{"formula": "polar orthorhombic (Pca21) ZrO2 with Al on 6.25% of the cation sites and compensating vacancies on 1.56% of the O sites", "case": "(001) film at -3% biaxial strain, one quasi-random Zr30Al2O63 cell, single domain, axis 1 the long one and 3 along the polarization as counted from fluorite", "xc": "r²SCAN+rVV10", "remark": "not checked against measurements; functionals disagree widely", "piezoelectric stress coefficient e33 [C/m²]": -0.28}
{"formula": "wurtzite GaN alloyed with Li and Hf at 2.08% and 4.17% of the cation sites, respectively", "case": "stress-free, one quasi-random Ga45Hf2LiN48 cell, single domain", "xc": "LDA", "remark": "not checked against measurements", "piezoelectric stress coefficient e33 [C/m²]": 0.95, "piezoelectric stress coefficient e31 [C/m²]": -0.48, "piezoelectric stress coefficient e15 [C/m²]": -0.31, "e31,f [C/m²]": -0.75}
{"formula": "wurtzite GaN alloyed with Mg and Zr at 16.7% and 16.7% of the cation sites, respectively", "case": "stress-free, one quasi-random Ga32Mg8Zr8N48 cell, single domain", "xc": "HSE06", "remark": "not checked against measurements", "piezoelectric stress coefficient e33 [C/m²]": 1.76, "piezoelectric stress coefficient e31 [C/m²]": -0.49, "piezoelectric stress coefficient e15 [C/m²]": -0.27, "e31,f [C/m²]": -1.28}
{"formula": "wurtzite AlN with Mg on 4.17% of the cation sites and Sn on 4.17% of the cation sites", "case": "stress-free, one quasi-random Al44Mg2Sn2N48 cell, single domain", "xc": "r2SCAN", "remark": "not checked against measurements", "piezoelectric stress coefficient e33 [C/m²]": 1.49, "piezoelectric stress coefficient e31 [C/m²]": -0.59, "piezoelectric stress coefficient e15 [C/m²]": -0.32, "e31,f [C/m²]": -1.02}
{"formula": "polar o-HfO₂ with 6.25% of the cations replaced by Mg and 3.12% of the O sites left vacant as compensation", "case": "(111) film at 0% biaxial strain, one quasi-random Hf30Mg2O62 cell, single domain, axis 1 the long one and 3 along the polarization as counted from fluorite", "xc": "LDA", "remark": "not checked against measurements", "piezoelectric stress coefficient e33 [C/m²]": -1.04, "piezoelectric stress coefficient e31 [C/m²]": -0.62, "piezoelectric stress coefficient e32 [C/m²]": -1.04, "piezoelectric stress coefficient e15 [C/m²]": 0.03, "piezoelectric stress coefficient e24 [C/m²]": 0.70}
{"formula": "wurtzite-structure ZnO with 16.7% of its cation sites occupied by Sr", "case": "stress-free, one quasi-random Zn40Sr8O48 cell, single domain", "xc": "r2SCAN", "remark": "not checked against measurements", "piezoelectric stress coefficient e33 [C/m²]": 1.30, "piezoelectric stress coefficient e31 [C/m²]": -0.64, "piezoelectric stress coefficient e15 [C/m²]": -0.48, "e31,f [C/m²]": -1.40}
{"formula": "wurtzite AlN with Zn on 16.7% of the cation sites and Si on 16.7% of the cation sites", "case": "stress-free, one quasi-random Al32Zn8Si8N48 cell, single domain", "xc": "HSE06", "remark": "not checked against measurements", "piezoelectric stress coefficient e33 [C/m²]": 1.20, "piezoelectric stress coefficient e31 [C/m²]": -0.52, "piezoelectric stress coefficient e15 [C/m²]": -0.31, "e31,f [C/m²]": -0.86}
{"formula": "wurtzite GaN with Mg on 8.33% of the cation sites and Ti on 8.33% of the cation sites", "case": "stress-free, one quasi-random Ga40Mg4Ti4N48 cell, single domain", "xc": "r2SCAN", "remark": "not checked against measurements", "piezoelectric stress coefficient e33 [C/m²]": 0.92, "piezoelectric stress coefficient e31 [C/m²]": -0.40, "piezoelectric stress coefficient e15 [C/m²]": -0.24, "e31,f [C/m²]": -0.67}
{"formula": "anion-substituted WZ Zn₀.₆₇Mg₀.₃₃O ([Se] = 2.08% of anions)", "case": "stress-free, one quasi-random Zn32Mg16O47Se cell, single domain", "xc": "LDA", "remark": "not checked against measurements", "piezoelectric stress coefficient e33 [C/m²]": 1.49, "piezoelectric stress coefficient e31 [C/m²]": -0.66, "piezoelectric stress coefficient e15 [C/m²]": -0.49, "e31,f [C/m²]": -1.48}
{"formula": "wurtzite ZnO with La on 12.5% of the cation sites and compensating vacancies on 6.25% of the cation sites", "case": "stress-free, one quasi-random Zn39La6O48 cell, single domain", "xc": "HSE06", "remark": "not checked against measurements", "piezoelectric stress coefficient e33 [C/m²]": 1.13, "piezoelectric stress coefficient e31 [C/m²]": -0.48, "piezoelectric stress coefficient e15 [C/m²]": -0.46, "e31,f [C/m²]": -1.05}
{"formula": "wurtzite AlN with La on 16.7% of the cation sites", "case": "(0001) film at 0% biaxial strain, one quasi-random Al40La8N48 cell, single domain", "xc": "r²SCAN+rVV10", "remark": "not checked against measurements", "piezoelectric stress coefficient e33 [C/m²]": 1.17, "piezoelectric stress coefficient e31 [C/m²]": -0.59, "piezoelectric stress coefficient e15 [C/m²]": -0.57, "e31,f [C/m²]": -0.98}
{"formula": "wurtzite Al0.75Sc0.25N with Y on 16.7% of the cation sites", "case": "(0001) film at -1% biaxial strain, one quasi-random Al28Sc12Y8N48 cell, single domain", "xc": "LDA", "remark": "not checked against measurements", "piezoelectric stress coefficient e33 [C/m²]": 2.56, "piezoelectric stress coefficient e31 [C/m²]": -0.83, "piezoelectric stress coefficient e15 [C/m²]": -0.40, "e31,f [C/m²]": -2.63}
{"formula": "HfO₂ (polar orthorhombic, Pca2_1) co-doped with La on 6.25% and Gd on 6.25% of cation sites, with charge-compensating vacancies on 3.12% of the O sublattice", "case": "stress-free, one quasi-random Hf28La2Gd2O62 cell, single domain, axis 1 the long one and 3 along the polarization as counted from fluorite", "xc": "r²SCAN+rVV10", "remark": "not checked against measurements", "piezoelectric stress coefficient e33 [C/m²]": -0.86, "piezoelectric stress coefficient e31 [C/m²]": -0.21, "piezoelectric stress coefficient e32 [C/m²]": -0.95, "piezoelectric stress coefficient e15 [C/m²]": 0.07, "piezoelectric stress coefficient e24 [C/m²]": 0.84}
{"formula": "polar o-ZrO₂ with 6.25% of the cations replaced by Y and 1.56% of the O sites left vacant as compensation", "case": "stress-free, one quasi-random Zr30Y2O63 cell, single domain, axis 1 the long one and 3 along the polarization as counted from fluorite", "xc": "HSE06", "remark": "not checked against measurements", "piezoelectric stress coefficient e33 [C/m²]": -1.20, "piezoelectric stress coefficient e31 [C/m²]": -1.58, "piezoelectric stress coefficient e32 [C/m²]": -1.63, "piezoelectric stress coefficient e15 [C/m²]": -0.25, "piezoelectric stress coefficient e24 [C/m²]": 0.62}
{"formula": "polar orthorhombic (Pca21) ZrO2", "case": "(011) film at +2% biaxial strain, single domain, axis 1 the long one and 3 along the polarization as counted from fluorite", "xc": "r²SCAN+rVV10", "remark": "not checked against measurements", "piezoelectric stress coefficient e33 [C/m²]": -1.86, "piezoelectric stress coefficient e31 [C/m²]": -2.90, "piezoelectric stress coefficient e32 [C/m²]": -2.34, "piezoelectric stress coefficient e15 [C/m²]": -0.52, "piezoelectric stress coefficient e24 [C/m²]": 0.66}
{"formula": "Ga-doped wurtzite ZnO with Ga on 4.17% of cation sites and charge-compensating vacancies on 2.08% of cation sites", "case": "stress-free, one quasi-random Zn45Ga2O48 cell, single domain", "xc": "r²SCAN+rVV10", "remark": "not checked against measurements", "piezoelectric stress coefficient e33 [C/m²]": 1.31, "piezoelectric stress coefficient e31 [C/m²]": -0.75, "piezoelectric stress coefficient e15 [C/m²]": -0.51, "e31,f [C/m²]": -1.44}